Simulation summary

Task: estimate the optB88-vdW result for cubic perovskite RbCaBr3.
Answer: softest optical mode frequency at q = 0 (negative if unstable) 26.01 1/cm